Simulation summary

Within PBE0-D3(BJ)/SMD//B3LYP-D4 with no outer waters and a literature proton hydration energy, the aqueous half-reaction [Ru(OH)(H2O)5]²⁺ + e⁻ ⇌ [Ru(OH)(H2O)5]⁺ (remark: the same calculation in ωB97M-V/SMD missed its lab check; the method's mean absolute error on like measurements is 0.38 V) is found to have a standard reduction potential vs SHE of -0.18 V. Within ωB97M-V/SMD//B3LYP-D4 with no outer waters and a literature proton hydration energy, the aqueous half-reaction [MoOCl(OH)2(H2O)2] + e⁻ ⇌ [MoCl(OH)4(H2O)]⁻ (remark: this method missed its lab check; the method's mean absolute error on like measurements is 0.49 V) is found to have a standard reduction potential vs SHE of -0.39 V.